r2SCAN+rVV10 gives a shorted Hf0.5Zr0.5O2-based FeCAP (Pca21 phase, (111) orientation) with Pt(111) electrodes (6 cation planes thick, ordered alloy, fcc Pt strained to fit the film, abrupt single-domain model, polarization counted from cubic fluorite, with Al in place of all the outermost cations and 1/2 O removed for each outermost cation at its top interface, polarized toward the top interface, at the interface that the polarization points toward) (remark: not checked against measurements; an electrode reconstructed; the film reconstructed here) an O(film)–Pt(electrode) contacts per unit interface area of 4.4 per nm², a length of the shortest contact between oxygen in the film and platinum in the electrode of 2.00 Å, a ⟨d⟩ of O(film)–Pt(electrode) contacts of 2.09 Å, an Al(film)–Pt(electrode) contacts per unit interface area of 17.7 per nm², a length of the shortest contact between aluminum in the film and platinum in the electrode of 2.44 Å and a ⟨d⟩ of Al(film)–Pt(electrode) contacts of 2.86 Å.